compound  space group  system  functional  remark  result
the aqueous cleavage of the Si-O bond of Si(OH)3-OB(OH)2 (a cluster model of borosilicate glass) by HF  -  3 further explicit waters, etchant at 1 mol/L, associative path  ωB97M-V/SMD//B3LYP-D4  this method missed its lab check  ΔG(separated reactants → reactant complex) at 25 °C 12.1 kJ mol⁻¹; activation free energy from the separated reactants to the first transition state (Si–F bond formation) at 25 °C 63.2 kJ mol⁻¹; Gibbs free energy at 25 °C of adduct intermediate Int1 referenced to the infinitely separated reactants 29.5 kJ mol⁻¹; relative free energy at 25 °C of the adduct formed as the second intermediate, with the sum of the isolated reactants set to zero 30.3 kJ mol⁻¹; free energy of the product complex with respect to the isolated reactants at 25 °C -3.6 kJ mol⁻¹
the aqueous oxidation of the Si-Si bond of SiF-Si at a corner of a ten-atom cage cut from silicon and capped with H, as on a (111) face (a cluster model of silicon) by H2O2  -  3 further explicit waters, etchant at 1 mol/L, multistep oxidation  ωB97M-V/SMD//B3LYP-D4  this method missed its lab check; in ωB97M-V/SMD it lies below a neighboring minimum, so is no barrier from that side  Gibbs free energy of the first transition state (Si-O bond formation and H transfer) relative to the separated reactants at 25 °C 64.1 kJ mol⁻¹
5-layer stack of WSe2 in AbA BcB AbA BaB CbC stacking  -  bottom-up stacking notation, uppercase anions  optB86b-vdW  not checked against measurements  avg. ESP at layer 2 atoms minus avg. ESP at layer 1 atoms (bottom-up numbering) -39.2 mV; avg. ESP at layer 3 atoms minus avg. ESP at layer 2 atoms (bottom-up numbering) 48.1 mV; avg. ESP at layer 4 atoms minus avg. ESP at layer 3 atoms (bottom-up numbering) 1.5 mV; avg. ESP at layer 5 atoms minus avg. ESP at layer 4 atoms (bottom-up numbering) 40.3 mV
the gas-phase reaction Hf(CH3O)(MeCp)2(CH3) + C6H5OH → Hf(OC6H5)(MeCp)2(CH3) + CH3OH  -  second reactant: a molecular model of a phenolic hydroxyl; surface modeled: an oxidised carbon mask, or a resist  ωB97X-D3(BJ)  -  S(products) − S(reactants) at 298 K and 1 bar -24.1 J/(mol K); ZPE correction to ΔH_rxn -0.6 kJ mol⁻¹
amorphous oxide of In and Ga in the atomic ratio 1:5  -  Ga atom (bonded to 5 O; to 4 O without the defect; 3.32 Å from the defect) at an O vacancy holding one H (charge +1; as H on metal; the missing O was bonded to 3 Ga; nearest metals Ga at 2.0 Å, Ga at 2.2 Å, Ga at 2.7 Å, Ga at 3.0 Å and Ga at 3.3 Å)  HSE06 on r2SCAN geometries  such values missed their lab check; a learned potential made the glass; includes a lasting rearrangement of the glass  NQCC C_Q for Ga-71 13.9 MHz
bare TiN(100)  -  reaction Ru(tmm)(CO)3 → Ru(tmm)(CO)2* + CO* (Ru(tmm)(CO)3 = tricarbonyl(trimethylenemethane)ruthenium) at a full inhibitor layer of N,N-dimethylaniline (bound by PhNMe2 → C8H10N* + ½ H2; 2.2 per nm²), 1.78 nm² cell  r2SCAN+rVV10  -  atoms-in-molecules (AIM) charge of the reacting Ti atom at the transition state 1.89 e; atoms-in-molecules (AIM) charge of the reacting Ru atom at the transition state 0.82 e; atoms-in-molecules (AIM) charge of the reacting C atom at the transition state 1.04 e
solid Al(iPr-guan)2Cl  -  molecular solid crystallizing in P21/c, primitive cell containing 4 formula units  r2SCAN+rVV10//rev-vdW-DF2  the same calculation in rev-vdW-DF2 missed its lab check on differences between like compounds  E_sub (no ZPE or thermal corrections) 150.6 kJ mol⁻¹; ΔH_sub(298 K) estimated as ΔE_static − 2RT 145.7 kJ mol⁻¹
a-InGaZnO (In:Ga:Zn = 1:2:1)  -  O atom (bonded to 2 In and 1 Ga at 1.90 to 2.18 Å), defect-free, melt-quenched sample 2  r2SCAN with semicore states  such values missed their lab check; a learned potential made the glass  ¹⁷O quadrupole coupling C_Q (eQV_zz/h) 3.78 MHz
interstitially incorporated La in H-containing amorphous SiBCN (8% H)  -  ensemble mean over amorphous models, lowest-energy site in each  HSE06 on r2SCAN geometries  not checked against measurements; the glass is a bond-switching model; the guest binds to a flaw of the glass in some cells; this method may prefer other sites; a charge between them is left out, as it didn't stay on the guest  (3+/1+) charge transition level above the VBM 1.05 eV
OsAl  Pm-3m, #221  nitrogen interstitial, most stable position, N coordination: 2 Al + 4 Os  DFT-r2SCAN  rough, from a coarse k-mesh  relaxation volume 6.5 Å3
clean Ru(0001)  -  Ru atom (bonded to 6 C, and to 3 Ru of the surface) of intact adsorbed (2,4-dimethylpentadienyl)(ethylcyclopentadienyl)ruthenium, surface concentration Γ = 0.99 nm⁻²  RPBE ΔSCF on r2SCAN+rVV10 geometries  not checked against measurements; partly dissociated, with a bond stretched by over 18%; less sure for a transition metal in a compound  core-level Ru 3d5/2 binding-energy shift (relative to Ru bonded to 10 C in gaseous Ru(EtCp)(dmpd), after adding the adsorbate-free surface's work function) -0.86 eV
Al(N(CH3)2)Br2 on the Al-terminated γ-TiAl(110) surface  -  -  detailed balance with unit sticking on optB88-vdW//rev-vdW-DF2  the same calculation in rev-vdW-DF2 missed its lab check on binding energies  log10(k_des/s⁻¹) at 200 °C -7.8; log10(k_des/s⁻¹) at 300 °C -3.3; log10(k_des/s⁻¹) at 400 °C -0.1
α-Al2O3  -  defect pair of substitutional silicon on the aluminum site and an aluminum monovacancy, charge +1, spin 3/2, about C3 symmetry, nucleus: Al with 6 O at 1.84 to 1.99 Å, 1.87 Å from the atom with the most spin, mean of 3 alike  PBEsol on HSE06 geometries  the ground state is unsure  ²⁷Al nuclear quadrupole coupling constant (NQCC) -1.66 MHz; spin density integrated over the atom's Voronoi cell -0.003 electrons
CH2 on Rh(111) with 7.9 preadsorbed CH3 per nm²  -  simulation cell of 1.01 nm² in the surface plane  r2SCAN+rVV10//rev-vdW-DF2  the same calculation in rev-vdW-DF2 missed its lab check on clean surfaces; the layer rearranges into a higher form than its reference, and a lower one may exist; the search may have missed a lower arrangement of the layer; the slab's lower magnetic state isn't used  ΔE_f [CH4(g)/H2(g) reference] 1.68 eV; adsorption energy difference from the bare surface (positive if weaker) 1.06 eV
the gas-phase dissociative electron attachment e⁻ + InOF → InF + O⁻  -  -  PBE0-D3(BJ)//ωB97X-D3(BJ)  not checked against measurements  thermodynamic threshold energy at 0 K 0.53 eV
Si(111), with one H on each top Si atom  -  etch step (*Si)GeF3 + HF(g) + H2O(g) → *SiH + GeF4(g) + H2O(g) (HF breaking the last Ge-Si back bond, with H2O as the proton's relay), 1.15 nm² cell  r2SCAN+rVV10  -  lower bound on ν‡, the imaginary frequency at the saddle point 970 cm-1
oxidation of the Si–H bond in the silicon cluster model Si(SiH3)3–H by peracetic acid in water  -  etchant conc. 1 M, single-step oxidation, 3 added explicit H₂O  DLPNO-CCSD(T)/CBS//B3LYP-D4 plus ωB97M-V/SMD solvation  this method missed its lab check; B3LYP-D4 and ωB97M-V disagree, so the saddle may be misplaced  free energy of activation ΔG_act (25 °C, max. rise from reactants or any prior minimum) 123.4 kJ mol⁻¹; decadic logarithm of the Eyring–Polanyi rate per bond in s⁻¹ at 25 °C with etchant at 1 mol dm⁻³ -8.8
perovskite-type KTaO3  -  (001) film at +2% biaxial strain, space group Amm2, pseudocubic axes a ≤ b, single domain at 0 K and fixed strain  DFT (LDA)  the same calculation in r2SCAN+rVV10 missed its lab check; the cell is polar, so this may be a frozen ferroelectric's response; the soft mode is very sensitive to the pseudopotentials  secant permittivity along the film normal between ±1 MV/cm 46.2; P(1 MV/cm) − P(0) along the film normal 4.00 μC/cm2; stored energy density U (E = 1 MV/cm, out of plane) 2.00 J/cm³
AlN(10-10), with one OH on each top Al and one H on each top N, after replacing 4.3 OH per nm² by F  -  reaction OH(surface) + HF(g) → F(surface) + H2O(g), lateral cell area of 0.93 nm²  HSE06//r2SCAN+rVV10  not checked against measurements; the starting surface has a lower form  mean energy of reaction for building up this coverage from zero -0.48 eV; mean reaction energy between 2.2 nm⁻² and this coverage -0.48 eV
BN  F-43m, #216  silicon interstitial  r2SCAN with HSE06 band edges  a lower state may be missing; the guest may have taken a host atom's site  lowest stable charge state 0.00 e
the 180° domain wall on (010) in polar orthorhombic (Pca21) Hf0.5Zr0.5O2  -  with the tetragonal pattern kept and the polar layers shifted by half a cell, cations ordered in planes that alternate along c, at -3% biaxial strain across the polar axis  HSE06 on r2SCAN+rVV10 geometries  not checked against measurements  domain wall formation energy per unit area 356.7 mJ/m²; E_m of the whole wall for one step, with O retained in its cation tetrahedron 57.8 mJ/m²
isolated system of one neutral silicon atom and one neutral tellurium atom  -  zero of energy at infinitely separated atoms, lowest electronic state obtained  scalar-relativistic PBE0  not checked against measurements  interaction potential at an internuclear distance of 2 Å -3.543 eV
solid Zr2(NMe2)8  -  molecular crystal, space group C2/c, 2 formula units per primitive cell, hypothetical packing copied from the Hf analogue  r2SCAN-D4//rev-vdW-DF2  the same calculation in rev-vdW-DF2 missed its lab check on differences between like compounds; melting and decomposition are ignored; this method overstates metal-organics' vapor pressures, on average over tenfold; a very soft mode may overstate the entropy and pressure  log10 VP (Pa, -25 °C) 0.5; log10 VP (Pa, 25 °C) 3.8; log10 VP (Pa, 75 °C) 6.1; T_sub at a vapor pressure of 1 Torr 271 K
the gas-phase ion-pair formation e⁻ + AlHMeCl → AlMeCl⁺ + H⁻ + e⁻  -  -  B2GP-PLYP-D3(BJ)//ωB97X-D3(BJ)  not checked against measurements  thermodynamic threshold energy at 0 K 9.89 eV
H-elimination step cyclo[C(CH2CH3)CH2CH2CH2CH]* → cyclo[C(CH2CH3)CH2CH2CHCH]* + H* on a NiSi(111) slab with Ni/Si termination  -  -  harmonic transition-state theory on r2SCAN+rVV10//rev-vdW-DF2  the same calculation in rev-vdW-DF2 missed its lab check on barriers  log10(k_f/s⁻¹) at 200 °C 1.3; log10(k_f/s⁻¹) at 300 °C 3.5; log10(k_f/s⁻¹) at 400 °C 5.0; lg(k_rev/s⁻¹) at 300 °C, site-normalised, unit coverages -4.3; log10 of the reaction probability per incident gas molecule at 300 °C -0.2
WF6 adsorbed on bare amorphous InGaZnO4  -  coverage 0.86 per nm², intact  r2SCAN+rVV10  partly dissociated, with a bond stretched by over 18%; one small patch, and a learned potential made the glass; a bond of the surface opens  deformation energy of the substrate 3.85 eV; adsorbate distortion energy 5.06 eV; adsorbate-surface interaction energy E_int at the adsorbed geometry -11.47 eV; E_ads,nl (nonlocal dispersion part of the adsorption energy) -0.33 eV
gaseous RuOF3  -  name: trifluorooxoruthenium  ωB97X-D3(BJ)  -  Ru-O internuclear distance 1.610 Å; shortest center-to-ligand Ru-F distance 1.834 Å; center-to-ligand d_max(Ru–F) 1.845 Å; smallest angle between two Ru–F bonds at the same Ru atom 92 deg; max. bond angle F-Ru-F 109 deg; smallest angle between Ru–F and Ru–O bonds at the same Ru atom 112 deg
Cu substituting for Ru at the coincidence interface of RuAl(110) with N-terminated TiN(111)  -  one solute atom per 1.64 nm², matched at 13:21 surface cells, rotated by 11.3°, TiN strained by 1.7% and -1.2%  DFT-r2SCAN  not checked against measurements; an idealized interface, with no sites tried inside the TiN; the host has moments that may be an artifact  energy to move a solute from a substitutional site in bulk RuAl to the RuAl fracture surface (negative if bound) -0.49 eV
the reaction Mo(PF3)6(g) + 9 N2H4(g) → Mo(s) + 9 N2(g) + 6 PH3(g) + 18 HF(g)  -  -  r2SCAN+rVV10//rev-vdW-DF2  this method missed its lab check, putting depositions too far uphill  electronic contribution to the reaction energy 12.20 eV; reaction free energy at 200 °C with each gas at 1 bar -7.19 eV; reaction free energy at 300 °C with each gas at 1 bar -10.56 eV; reaction free energy at 400 °C with each gas at 1 bar -13.95 eV
gaseous TiCl(NH2)  -  name: amidochlorotitanium  B2GP-PLYP-D3(BJ)//ωB97X-D3(BJ)  not checked against measurements; spin-contaminated  vertical electron affinity 0.58 eV; electron affinity (adiabatic) 0.67 eV; VDE of the anion 0.70 eV
Mn monomer at a close-packed step on Cu(100)  -  -  transition-state theory on RPBE with r2SCAN+rVV10's prefactor  the same calculation in r2SCAN+rVV10 missed its lab check on barriers; the prefactor is assumed, and may be tenfold off  per-path rate constant for interlayer exchange down the step at 25 °C 120000 s⁻¹; per-path rate constant for interlayer exchange down the step at 100 °C 3.9e+06 s⁻¹; per-path rate constant for interlayer exchange down the step at 250 °C 2e+08 s⁻¹; per-path rate constant for interlayer exchange down the step at 400 °C 1.7e+09 s⁻¹
zinc blende Si0.5Ge0.5  -  defect pair of substitutional phosphorus on the silicon site and the hydrogen interstitial, an ordered alloy, charge +1, spin 1/2, about C3v symmetry, nucleus: Ge with 4 Si at 2.39 to 2.40 Å, 8.27 Å from the atom with the most spin, mean of 3 alike  PBEsol on HSE06 geometries  this charge is never the stable one  spin density integrated over the atom's Voronoi cell 0.007 electrons